DFT results

Co3Ga3Ge (No. 166) by DFT (r2SCAN) → 3d-projected local density of states at the Fermi level per eV per cobalt atom 0.59, 4s-projected local density of states at the Fermi level per eV per gallium atom 0.023, 4p-projected local density of states at the Fermi level per eV per gallium atom 0.19, 4s-projected local density of states at the Fermi level per eV per germanium atom 0.027, 4p-projected local density of states at the Fermi level per eV per germanium atom 0.23
La6In2NF (No. 225) by r²SCAN+rVV10 → 5d-projected local density of states at the Fermi level per eV per lanthanum atom 0.74, 4f-projected local density of states at the Fermi level per eV per lanthanum atom 0.12, 5s-projected local density of states at the Fermi level per eV per indium atom 0.009, 5p-projected local density of states at the Fermi level per eV per indium atom 0.13, 2p-projected local density of states at the Fermi level per eV per nitrogen atom 0.050, 2p-projected local density of states at the Fermi level per eV per fluorine atom 0.020
Ba12Pt2Au5 (No. 12) by DFT (r2SCAN) → 5d-projected local density of states at the Fermi level per eV per barium atom 0.83, 5d-projected local density of states at the Fermi level per eV per platinum atom 0.037, 5d-projected local density of states at the Fermi level per eV per gold atom 0.024
Hf3Se2 (No. 139) by r²SCAN+rVV10 → 5d-projected local density of states at the Fermi level per eV per hafnium atom 0.43, 4p-projected local density of states at the Fermi level per eV per selenium atom 0.053
Y4AgS2 (No. 63) by DFT (r2SCAN) → 4d-projected local density of states at the Fermi level per eV per yttrium atom 0.66, 4d-projected local density of states at the Fermi level per eV per silver atom 0.052, 3p-projected local density of states at the Fermi level per eV per sulfur atom 0.052
Cs3Ce3SnSe8 (No. 166) by r²SCAN+rVV10 → 5d-projected local density of states at the Fermi level per eV per cerium atom 0.099, 4f-projected local density of states at the Fermi level per eV per cerium atom 4.08, 5s-projected local density of states at the Fermi level per eV per tin atom 0.41, 5p-projected local density of states at the Fermi level per eV per tin atom 0.019, 4p-projected local density of states at the Fermi level per eV per selenium atom 0.081
La2Cu2AsO2Te (No. 99) by DFT (r2SCAN) → 5d-projected local density of states at the Fermi level per eV per lanthanum atom 0.054, 4f-projected local density of states at the Fermi level per eV per lanthanum atom 0.021, 3d-projected local density of states at the Fermi level per eV per copper atom 0.24, 4s-projected local density of states at the Fermi level per eV per arsenic atom 0.012, 4p-projected local density of states at the Fermi level per eV per arsenic atom 0.71, 2p-projected local density of states at the Fermi level per eV per oxygen atom 0.022
CaLa4Sb5 (No. 71) by r²SCAN+rVV10 → 3d-projected local density of states at the Fermi level per eV per calcium atom 0.20, 5d-projected local density of states at the Fermi level per eV per lanthanum atom 0.18, 4f-projected local density of states at the Fermi level per eV per lanthanum atom 0.097, 5s-projected local density of states at the Fermi level per eV per antimony atom 0.003, 5p-projected local density of states at the Fermi level per eV per antimony atom 0.68
Ce4O4Se3 (No. 38) by DFT (r2SCAN) → 5d-projected local density of states at the Fermi level per eV per cerium atom 0.016, 4f-projected local density of states at the Fermi level per eV per cerium atom 0.94, 2p-projected local density of states at the Fermi level per eV per oxygen atom 0.010, 4p-projected local density of states at the Fermi level per eV per selenium atom 0.056
La2Ru7B8 (No. 84) by DFT (r2SCAN) → 5d-projected local density of states at the Fermi level per eV per lanthanum atom 0.095, 4f-projected local density of states at the Fermi level per eV per lanthanum atom 0.022, 4d-projected local density of states at the Fermi level per eV per ruthenium atom 0.16, 2p-projected local density of states at the Fermi level per eV per boron atom 0.050
K2MnS3 (No. 63) by r²SCAN+rVV10 → 3d-projected local density of states at the Fermi level per eV per manganese atom 0.11, 3p-projected local density of states at the Fermi level per eV per sulfur atom 0.081
SrAg3Si (P4/nmm) by DFT (r2SCAN) → 4d-projected local density of states at the Fermi level per eV per strontium atom 0.80, 4d-projected local density of states at the Fermi level per eV per silver atom 0.040, 3p-projected local density of states at the Fermi level per eV per silicon atom 0.29
LuTiSi (No. 129) by DFT (r2SCAN) → 5d-projected local density of states at the Fermi level per eV per lutetium atom 0.56, 4f-projected local density of states at the Fermi level per eV per lutetium atom 0.002, 3d-projected local density of states at the Fermi level per eV per titanium atom 0.58, 3p-projected local density of states at the Fermi level per eV per silicon atom 0.098
Co2IrNb4Se12 (C2/m) by r²SCAN+rVV10 → 3d-projected local density of states at the Fermi level per eV per cobalt atom 0.19, 5d-projected local density of states at the Fermi level per eV per iridium atom 0.79, 4d-projected local density of states at the Fermi level per eV per niobium atom 0.33, 4p-projected local density of states at the Fermi level per eV per selenium atom 0.096
BaAg2SbSe4 (No. 23) by r²SCAN+rVV10 → 4d-projected local density of states at the Fermi level per eV per silver atom 0.041, 5d-projected local density of states at the Fermi level per eV per barium atom 0.057, 5s-projected local density of states at the Fermi level per eV per antimony atom 0.27, 5p-projected local density of states at the Fermi level per eV per antimony atom 0.019, 4p-projected local density of states at the Fermi level per eV per selenium atom 0.27
Sr5Mg4Ag (No. 123) by DFT (r2SCAN) → 4d-projected local density of states at the Fermi level per eV per strontium atom 1.05, 4d-projected local density of states at the Fermi level per eV per silver atom 0.026
ZrNi9Zn2 (No. 123) by DFT (r2SCAN) → 4d-projected local density of states at the Fermi level per eV per zirconium atom 0.27, 3d-projected local density of states at the Fermi level per eV per nickel atom 0.64, 3d-projected local density of states at the Fermi level per eV per zinc atom 0.019
Pt14AuIn (No. 38) by DFT (r2SCAN) → 5d-projected local density of states at the Fermi level per eV per platinum atom 1.47, 5d-projected local density of states at the Fermi level per eV per gold atom 0.24, 5s-projected local density of states at the Fermi level per eV per indium atom 0.088, 5p-projected local density of states at the Fermi level per eV per indium atom 0.16
Cs3NaPu2Cl9 (P-3m1) by r²SCAN+U → 6d-projected local density of states at the Fermi level per eV per plutonium atom 0.015, 5f-projected local density of states at the Fermi level per eV per plutonium atom 2.66, 3p-projected local density of states at the Fermi level per eV per chlorine atom 0.022
ZrCoCuIn (No. 216) by DFT (r2SCAN) → 4d-projected local density of states at the Fermi level per eV per zirconium atom 0.64, 3d-projected local density of states at the Fermi level per eV per cobalt atom 0.44, 3d-projected local density of states at the Fermi level per eV per copper atom 0.14, 5s-projected local density of states at the Fermi level per eV per indium atom 0.009, 5p-projected local density of states at the Fermi level per eV per indium atom 0.14
Cu3ZnGe (No. 2) by DFT (r2SCAN) → 3d-projected local density of states at the Fermi level per eV per copper atom 0.077, 3d-projected local density of states at the Fermi level per eV per zinc atom 0.007, 4s-projected local density of states at the Fermi level per eV per germanium atom 0.053, 4p-projected local density of states at the Fermi level per eV per germanium atom 0.35
CrRh3Ir12 (No. 123) by DFT (r2SCAN) → 3d-projected local density of states at the Fermi level per eV per chromium atom 0.68, 4d-projected local density of states at the Fermi level per eV per rhodium atom 0.89, 5d-projected local density of states at the Fermi level per eV per iridium atom 0.82
HoTl3 (Pm-3m) by DFT (r2SCAN) → 5d-projected local density of states at the Fermi level per eV per holmium atom 0.68, 6s-projected local density of states at the Fermi level per eV per thallium atom 0.072, 6p-projected local density of states at the Fermi level per eV per thallium atom 0.30
CoTi5N6 (C2/m) by DFT (r2SCAN) → 3d-projected local density of states at the Fermi level per eV per cobalt atom 0.54, 3d-projected local density of states at the Fermi level per eV per titanium atom 0.61, 2p-projected local density of states at the Fermi level per eV per nitrogen atom 0.098
Ag3SiTe4 (No. 121) by r²SCAN+rVV10 → 4d-projected local density of states at the Fermi level per eV per silver atom 0.33, 3p-projected local density of states at the Fermi level per eV per silicon atom 0.046, 5s-projected local density of states at the Fermi level per eV per tellurium atom 0.006, 5p-projected local density of states at the Fermi level per eV per tellurium atom 1.15
Ag6IrF12 (No. 148) by DFT (r2SCAN) → 4d-projected local density of states at the Fermi level per eV per silver atom 0.48, 5d-projected local density of states at the Fermi level per eV per iridium atom 2.12, 2p-projected local density of states at the Fermi level per eV per fluorine atom 0.18
YMg4Zn2 (No. 136) by DFT (r2SCAN) → 4d-projected local density of states at the Fermi level per eV per yttrium atom 1.22, 3d-projected local density of states at the Fermi level per eV per zinc atom 0.005
TiPd4Zn5 (P4/mmm) by DFT (r2SCAN) → 3d-projected local density of states at the Fermi level per eV per titanium atom 1.19, 4d-projected local density of states at the Fermi level per eV per palladium atom 0.20, 3d-projected local density of states at the Fermi level per eV per zinc atom 0.009
MgZrNi (Cmcm) by DFT (r2SCAN) → 4d-projected local density of states at the Fermi level per eV per zirconium atom 0.73, 3d-projected local density of states at the Fermi level per eV per nickel atom 0.24
MnCo6In5 (No. 65) by DFT (r2SCAN) → 3d-projected local density of states at the Fermi level per eV per manganese atom 0.15, 3d-projected local density of states at the Fermi level per eV per cobalt atom 0.65, 5s-projected local density of states at the Fermi level per eV per indium atom 0.029, 5p-projected local density of states at the Fermi level per eV per indium atom 0.22
Ca2Co2O5 (Pbcm) by r²SCAN+U → 3d-projected local density of states at the Fermi level per eV per calcium atom 0.006, 3d-projected local density of states at the Fermi level per eV per cobalt atom 0.17, 2p-projected local density of states at the Fermi level per eV per oxygen atom 0.087
NbW2Fe9 (No. 166) by DFT (r2SCAN) → 4d-projected local density of states at the Fermi level per eV per niobium atom 1.37, 5d-projected local density of states at the Fermi level per eV per tungsten atom 0.92, 3d-projected local density of states at the Fermi level per eV per iron atom 0.68